Calculated properties

compound & case & theory & remark & result \\
\hline
HfCp(NMe2)3 adsorbed on Ge(100)-(2×1), with one Cl on each dimer atom & not dissociated, surface concentration 0.78E14 cm-2 & RPBE-D3//r²SCAN+rVV10 & not checked against measurements; the gap nearly closes, so it's sensitive to the cell and method; at best metastable, as a reacted form is lower in r2SCAN+rVV10 & adsorption energy (negative if bound) -0.61 eV \\
SiH(NMe2)3 adsorbed on Ru(0001), with a quarter layer of O in hcp hollows (2×2) & not dissociated, surface concentration 0.99E14 cm-2 & r²SCAN+rVV10 in VASP & not checked against measurements; at best metastable, as a reacted form is lower in r2SCAN+rVV10 & adsorption energy (negative if bound) -1.89 eV \\
adsorbed cyclo[CH(SiCl3)CHCHCHCH] on C54-phase TiSi2(111) (Si termination) & - & r²SCAN+rVV10//rev-vdW-DF2 & the same calculation in rev-vdW-DF2 missed its lab check & adsorption energy E_ads (negative = bound) -0.79 eV; reaction energy of formation from gaseous HCl, SiH4, CH4 and H2 3.29 eV \\
pyridine adsorbed on α-cristobalite SiO2(101) with 4.9 Si-CH3 per nm² & not dissociated, surface concentration 0.61E14 cm-2 & CCSD(T)-corrected RPA+rSE//r²SCAN+rVV10 & not checked against measurements & adsorption energy (negative if bound) -0.34 eV \\
Rh(acac)(cod) adsorbed on Rh(111) precovered with 10.2 H per nm² & 1.57 nm² cell, acac: acetylacetonate, cod: 1,5-cyclooctadiene & optB88-vdW//rev-vdW-DF2 & the same calculation in rev-vdW-DF2 missed its lab check on clean surfaces & adsorption energy E_ads (negative = bound) -2.42 eV; adsorption energy penalty vs. the clean surface (positive = weaker binding) 0.32 eV \\
AlH3(N(CH3)3)/Ir(111) & - & rev-vdW-DF2 & this method missed its lab check & adsorption energy E_ads (negative = bound) -4.49 eV; formation energy w.r.t. Al(s) + CH4(g) + NH3(g) + H2(g) -1.89 eV \\
TiF4 adsorbed on hydroxylated α-Al2O3(0001), with 15.3 bridging OH per nm² & coverage 0.73 per nm², intact & ωB97M-V//r²SCAN+rVV10 & not checked against measurements & adsorption energy (negative if bound) -1.18 eV \\
HF on AlN(0001) with the top Al atoms 75% NH2- and 25% NH3-covered & not dissociated, surface concentration 1.00E14 cm-2 & r²SCAN+rVV10 & not checked against measurements; the slab has an unscreened polarization field; at best metastable, as a reacted form is lower in r2SCAN+rVV10 & adsorption energy (negative if bound) -0.48 eV \\
atomic F adsorbed on Cu(100), with half a layer of Cl in fourfold hollows (c(2×2)) & adsorbate surface density 0.99 × 10¹⁸ m⁻² & vdW-DF2 & not checked against measurements & adsorption energy (negative if bound) -3.23 eV; E_ads (vs. ½ F2) -2.32 eV \\
H2Se on beta-Si3N4 (0001) having 6.0 NH2/nm² plus 6.0 NH/nm² & not dissociated, surface concentration 0.67E14 cm-2 & ωB97M-V//r²SCAN+rVV10 & not checked against measurements; at best metastable, as a reacted form is lower in r2SCAN+rVV10 & adsorption energy (negative if bound) -0.30 eV \\
Al/Ni-terminated NiAl(110) with adsorbed HF & - & r²SCAN+rVV10//rev-vdW-DF2 & the same calculation in rev-vdW-DF2 missed its lab check & adsorption energy E_ads (negative = bound) -0.27 eV \\
Co/Si-terminated CoSi(100) with adsorbed SiH2Cl2 & - & r²SCAN+rVV10//rev-vdW-DF2 & the same calculation in rev-vdW-DF2 missed its lab check; some starts fell apart, so it may be short-lived; the slab's lower magnetic state isn't used & adsorption energy E_ads (negative = bound) -1.88 eV; formation energy E_f with respect to gaseous HCl, SiH4 and H2 -3.54 eV \\
SiH2Cl2 adsorbed on Si0.5Ge0.5(100)-(2×1), with one H on each dimer atom & coverage 0.82 per nm², intact & ωB97M-V//r²SCAN+rVV10 & not checked against measurements; one random arrangement of the alloy & adsorption energy (negative if bound) -0.38 eV \\
Al(CH3CH(CH2)CH3)I2 adsorbed at the (110) face of Al3Ti with Al termination & - & r²SCAN+rVV10//rev-vdW-DF2 & the same calculation in rev-vdW-DF2 missed its lab check; an adsorbate has partly split; some starts fell apart, so it may be short-lived & adsorption energy E_ads (negative = bound) -2.20 eV; formation energy w.r.t. Al(s) + CH4(g) + HI(g) + H2(g) -1.36 eV \\
C2H6 on the hydroxylated (-111) facet of monoclinic-phase HfO2 bearing both terminal (2.3 nm⁻²) and bridging (2.3 nm⁻²) OH & not dissociated, surface concentration 0.76E14 cm-2 & r²SCAN+rVV10 & not checked against measurements & adsorption energy (negative if bound) -0.39 eV \\
Al/Ir-terminated IrAl(110) with adsorbed AlClI2 & - & RPBE//rev-vdW-DF2 & the same calculation in rev-vdW-DF2 missed its lab check & adsorption energy E_ads (negative = bound) -1.98 eV; formation energy w.r.t. Al(s) + HCl(g) + HI(g) + H2(g) -4.72 eV \\
aniline adsorbed on fluorinated β-Ga2O3(010), with 2.9 terminal F and 8.7 bridging F per nm² & not dissociated, surface concentration 0.73E14 cm-2 & ωB97M-V//r²SCAN+rVV10 & not checked against measurements; the surface is metastable, as it has a lower form; a bond of the surface opens & adsorption energy (negative if bound) -2.28 eV \\
SnCl4 adsorbed on silicon (100)-(2×1) with one OH and one H on every dimer, the OH groups lined up on the same side of the row & not dissociated, surface concentration 0.85E14 cm-2 & RPBE-D3//r²SCAN+rVV10 & not checked against measurements; at best metastable, as a reacted form is lower in r2SCAN+rVV10 & adsorption energy (negative if bound) -0.54 eV \\
atomic Br adsorbed on hydroxylated monoclinic ZrO2(-111), with 4.5 bridging OH per nm² & coverage 0.75 per nm² & HSE06-D3//r²SCAN+rVV10 & not checked against measurements & adsorption energy (negative if bound) -1.15 eV; E_ads (vs. ½ Br2) 0.00 eV \\
aniline adsorbed on bare RuAl(110) & not dissociated, surface concentration 1.00E14 cm-2 & r²SCAN+rVV10 & this method missed its lab check & adsorption energy (negative if bound) -2.38 eV \\
AlHMe2 adsorbed on bare W(110) & not dissociated, surface concentration 0.88E14 cm-2 & vdW-DF2 & the same calculation in r2SCAN+rVV10 missed its lab check; counts from the monomer, though the vapour can be largely dimers; at best metastable, as a reacted form is lower in r2SCAN+rVV10 & adsorption energy (negative if bound) -1.73 eV \\
atomic F adsorbed on GaN(0001), with OH on three in four of the top Ga atoms and H2O on the rest & adsorbate surface density 0.95 × 10¹⁸ m⁻² & RPBE-D3//r²SCAN+rVV10 & not checked against measurements; the slab has an unscreened polarization field; the surface is metastable, as it has a lower form; a bond of the surface opens & adsorption energy (negative if bound) -1.47 eV; E_ads (vs. ½ F2) -0.49 eV \\
MoCl5 precursor or reactant on an unpassivated monoclinic WO3(001) surface & not dissociated, surface concentration 0.92E14 cm-2 & HSE06-D3//r²SCAN+rVV10 & not checked against measurements & adsorption energy (negative if bound) -1.39 eV \\
CH2CHCCH adsorbed on Ni/Si-terminated NiSi(010) (axes b < a < c) & - & RPBE//rev-vdW-DF2 & the same calculation in rev-vdW-DF2 missed its lab check & adsorption energy E_ads (negative = bound) -2.28 eV; energy of formation from CH4(g) and H2(g) 4.84 eV \\